Formula	Case	Theory	Remark	Out-of-plane electric field in the film (negative if it opposes the polarization) [MV/cm]
a shorted capacitor of polar (Pca21) Hf0.5Zr0.5O2 (001) between W(110) electrodes	8 cation planes thick, ordered alloy, bcc W strained to fit the film, abrupt single-domain model, polarization counted from cubic fluorite, with 1/2 H added for each outermost cation at its top interface, polarized away from the top interface	PBEsol on r2SCAN+rVV10 geometries	not checked against measurements	1.4